DFT results

We ran harmonic transition-state theory on rev-vdW-DF2 on the surface reaction CH3NC_ads → CH2NC_ads + H_ads on single-crystal Cu(111) (remark: this method missed its lab check on barriers) and found that its log10 of the forward rate constant in s⁻¹ (200 °C) is -1.5, its log10 of the forward rate constant in s⁻¹ (300 °C) is 0.9, its log10 of the forward rate constant in s⁻¹ (400 °C) is 2.6 and its log10 of the backward rate constant in s⁻¹ (300 °C, per site at unit coverages) is 7.4.

When the aqueous cleavage of the Ge-H bond of GeH(GeH3)2-H (a cluster model of germanium) by HF with H3O⁺ (3 further explicit waters, etchant at 1 mol/L, its parts already together, direct path with no adduct) is calculated with PBE0-D3(BJ)/SMD//B3LYP-D4 (remark: this method missed its lab check; the change with temperature is unreliable; ωB97M-V's barriers for Ge and SiGe are far above those from measured etch rates), the log10 of the Eyring rate per bond in s⁻¹ (80 °C, 1 mol/L of preassociated etchant) is -7.8.

When polar o-ZrO2 with 3.12% of the cations replaced by Sr and 1.56% of the O sites left vacant as compensation ((001) film at -2% biaxial strain, one quasi-random Zr31SrO63 cell) is calculated with r2SCAN+rVV10, the density is 6.124 g/cm³ and the effective polar phonon frequency is 318 cm-1.

When the reaction N-H* + Ru(C6H6)(chd) → N-Ru(C6H6)(chd·H)* (Ru(C6H6)(chd) = (benzene)(1,3-cyclohexadiene)ruthenium) at a full inhibitor layer of acetylacetone (enol) (bound by Hacac + NH2* → C5H7O2* + NH3; 3.4 per nm²), less one molecule per cell, on amorphous Si3N4, surface groups: 4.3 NH2/nm² + 4.3 NH/nm² (1.16 nm² cell) is calculated with r2SCAN+rVV10 (remark: a spectator ligand has slipped on or left its metal; an unconfirmed saddle; one patch of a glass that a learned potential made; the slab has a lower form), the Bader charge of the reacting N atom at the transition state is -1.56 e, the Bader charge of the reacting H atom at the transition state is 0.11 e, the Bader charge of the reacting Ru atom at the transition state is 0.60 e and the Bader charge of the reacting C atom at the transition state is -0.09 e.

We ran ωB97X-D3(BJ) on gaseous Zn(SMe)⁺ (singlet, cation of: (methanethiolato)zinc) and found that its Zn-S distance is 2.147 Å.

We ran rev-vdW-DF2 on atomic F adlayer on Si-terminated tetragonal WSi2(112) (1.24 nm² cell) (remark: the surface itself rearranges; may be far too high, as forms that rebuild the surface were set aside) and found that its work function (19.3 per nm²) is 6.34 eV, its mean Bader charge per adsorbate (19.3 per nm²) is -0.84 e, its work function (23.3 per nm²) is 7.44 eV and its mean Bader charge per adsorbate (23.3 per nm²) is -0.84 e.

When the intermediate in the aqueous cleavage of the Si-Si bond of Si(OH)F2-SiH3 (a cluster model of silicon) by OH⁻ (3 further explicit waters, etchant at 1 mol/L, associative path; at this point: adduct) is calculated with B3LYP-D4/C-PCM, the Si-Si distance (bond to the leaving group) is 2.350 Å.

When C on Al's site next to interstitial O in α-Al2O3 in R-3c (in its lowest form at each charge) is calculated with DD-r2SCAN (remark: not checked against measurements), the relaxation volume (charge -1, Fermi level at the valence band top) is 14.6 Å³, the relaxation volume (charge -1, Fermi level at the conduction band bottom) is 6.5 Å³, the slope of the formation energy with tensile biaxial strain in the (001) plane (charge -1, Fermi level at the valence band top) is -619 meV/%, the slope of the formation energy with tensile strain under uniaxial stress along [100] (charge -1, Fermi level at the valence band top, minimum over orientations) is -264 meV/% and the slope of the formation energy with tensile strain under uniaxial stress along [100] (charge -1, Fermi level at the valence band top, maximum over orientations) is -153 meV/%.

We ran G₀W₀@r2SCAN + r2SCAN relaxation energies on nickel replacing boron in cubic BAs in F-43m (remark: less sure for a partly filled d or f shell; not converged with the cell's size; not checked against measurements) and found that its transition level above valence band (+1/0) is 0.36 eV.

We ran rev-vdW-DF2//r2SCAN+rVV10 on AsH3/α-quartz SiO2(0001), geminal silanol density 9.7 nm⁻² (coverage 0.70 per nm², intact) (remark: the same calculation in r2SCAN+rVV10 missed its lab check) and found that its adsorption energy (negative if bound) is -0.18 eV.

We ran ωB97X-D3(BJ) on the gas-phase reaction Mo(MeCp)(CO)(NO) + Si(OH)(NH2)3 → MoH(OSi(NH2)3)(MeCp)(CO)(NO) (second reactant: a molecular model of a silanol on nitride; surface modeled: silicon nitride) and found that its H-O distance (broken bond, in the product) is 3.47 Å, its H-O Mayer bond order (broken bond, in the product) is 0.00, its Mo-H distance (new bond in the product) is 1.69 Å, its Mo-H Mayer bond order (new bond in the product) is 0.78, its Mo-O distance (new bond in the product) is 2.02 Å and its Mo-O Mayer bond order (new bond in the product) is 0.74.

We ran HSE on OH group replacing one S atom in a suspended 1T-PtS2 monolayer (remark: a hybrid suits the metal reservoir poorly; a lower bound, as the guest's own compounds aren't counted; not checked against measurements) and found that its formation energy when neutral (Pt-rich, with O from O2 gas and H from H2 gas) is -1.07 eV and its formation energy when neutral (S-rich, with O from O2 gas and H from H2 gas) is -0.35 eV.

When the gas-phase dissociative ionization e⁻ + AlBr3(thf) → AlBr3⁺ + THF + 2 e⁻ (thf: tetrahydrofuran) is calculated with PBE0-D3(BJ)//ωB97X-D3(BJ) (remark: not checked against measurements), the thermochemical threshold energy at 0 K is 11.78 eV.

We ran GGA-PBEsol on Chevrel phase InMo6Se8 in R-3 (r2SCAN structure) and found that its mean Fermi velocity is 1.67 ×10⁵ m/s.

When an O atom (bonded to 1 Ga and 3 Zn; 3.20 Å from the defect) at an O vacancy holding one H (charge -1; as H on metal; the missing O was bonded to 3 In and 1 Zn; nearest metals Zn at 1.5 Å, Zn at 1.7 Å, Zn at 1.8 Å, Zn at 2.4 Å and Zn at 3.2 Å) in InGaZnO4 in the amorphous phase is calculated with HSE06 on r2SCAN geometries (remark: such values missed their lab check; a learned potential made the glass; metals trap two of the electrons, and in HSE06 such forms are almost never as stable as charge +1; includes a lasting rearrangement of the glass), the quadrupole coupling C_Q of ¹⁷O is 1.67 MHz.

When an O atom (bonded to 1 In and 3 Zn; 2.70 Å from the defect) at an O vacancy (charge 0; the missing O was bonded to 2 In and 2 Zn; nearest metals Zn at 1.6 Å, In at 2.0 Å, Zn at 2.2 Å, In at 2.6 Å and Zn at 2.7 Å) in amorphous indium-zinc oxide (1:3 In:Zn) is calculated with LAK on r2SCAN geometries (remark: such values missed their lab check; a learned potential made the glass; it may ionize in a larger cell), the quadrupole coupling C_Q of ¹⁷O is 1.76 MHz.

We ran r2SCAN-D4//ωB97X-D3(BJ) on the gas-phase oxygen transfer RhCl(PF3) + N2O → RhOCl(PF3) + N2 (remark: the same calculation in ωB97M-V missed its lab check on transition metals' reaction enthalpies) and found that its reaction enthalpy at 298 K is -170.1 kJ/mol.

We ran r2SCAN+rVV10 on rev-vdW-DF2 geometries on an ordered monolayer of the carboxylic acid C5H10O2 (R-COOH → RCOO* + ½ H2, R = butyl) on pristine Ag(111) (3.97 molecules per nm², 2 per cell) (remark: not checked against measurements) and found that its reaction energy per molecule (from the uncoated surface and the gas, negative if favourable) is -0.76 eV and its work function of the uncoated surface is 4.55 eV.

We ran harmonic transition-state theory on optB88-vdW//rev-vdW-DF2 on AlF* + H* → Al* + HF* on Al/Rh-terminated RhAl(110) (remark: the same calculation in rev-vdW-DF2 missed its lab check on barriers; no saddle was found on the path) and found that its log10 of the forward rate constant in s⁻¹ (200 °C, per site at unit coverages) is -13.1, its log10 of the forward rate constant in s⁻¹ (300 °C, per site at unit coverages) is -8.2 and its log10 of the forward rate constant in s⁻¹ (400 °C, per site at unit coverages) is -4.7.

When the gas-phase ion-pair formation e⁻ + BCl2(NHtBu) → BCl(NHtBu)⁺ + Cl⁻ + e⁻ is calculated with r2SCAN-D4//ωB97X-D3(BJ) (remark: not checked against measurements), the thermochemical threshold energy at 0 K is 7.74 eV.

We ran r2SCAN+rVV10 on the reaction Si-O + NH3 → Si-NH2 + H-O of one molecule with one Si-O bond in OSG (SiCOH) with one methyl group per Si atom (modeled as Si22C22O33H66) (at one 1.62 Å bond picked as typical, with the attacked Si bonded to 3 O and 1 C, and the leaving O to 2 Si at an angle of 150° to the bond, in the product) (remark: the glass is a bond-switching model) and found that its Bader charge of the attacked Si is 3.13 e, its Bader charge of the leaving O is -1.48 e, its Bader charge of the molecule's N is -1.63 e and its Bader charge of the transferred H is 0.66 e.

When parallel-stacked bilayer H-MoTe2 (AbA BcB) (sites lettered from the bottom, anions in capitals, doped by two symmetric gates, carriers at 300 K, atoms held fixed) is calculated with rev-vdW-DF2 (remark: not checked against measurements; rough if the carriers fill a light pocket), the Fermi level minus the valence band maximum with 3×10¹³ holes per cm² is 14 meV, the Fermi level minus the valence band maximum with 1×10¹³ holes per cm² is 49 meV, the Fermi level minus the valence band maximum with 0.3×10¹³ holes per cm² is 81 meV, the Fermi level minus the conduction band minimum with 0.3×10¹³ electrons per cm² is -83 meV, the Fermi level minus the conduction band minimum with 1×10¹³ electrons per cm² is -50 meV and the Fermi level minus the conduction band minimum with 3×10¹³ electrons per cm² is -16 meV.

When the reaction O(surface) + H2S(g) → S(surface) + H2O(g) on initially bare bixbyite In2O3(111), after replacing 0.6 O per nm² by S (1.78 nm² cell) is calculated with r2SCAN+rVV10 (remark: not checked against measurements), the mean reaction energy (from zero up to this coverage) is -1.36 eV.

We ran ωB97X-D3(BJ) on the reactant complex of the gas-phase protolysis MoCl4 + CH3OH → Mo(CH3O)Cl3 + HCl (triplet) and found that its Mo-Cl distance (bond that the reaction breaks) is 2.25 Å, its Mo-Cl Mayer bond order (bond that the reaction breaks) is 1.03, its H-O distance (bond that the reaction breaks) is 0.97 Å, its H-O Mayer bond order (bond that the reaction breaks) is 0.94, its Mo-O distance (bond that the reaction forms) is 2.26 Å and its Mo-O Mayer bond order (bond that the reaction forms) is 0.28.